* α-quartz SiO2(0001) with 9.7 geminal silanols per nm², etch step (*O)2SiF2 + H2O(g) + H2O(g) → (*O)SiF2(OH) + *OH + H2O(g) (H2O breaking the Si-O back bond, with a second H2O as the proton's relay), 1.44 nm² cell: r2SCAN+rVV10 (remark: not checked against measurements; a better way to the gas may need less) energy required to desorb the volatile reaction product 0.66 eV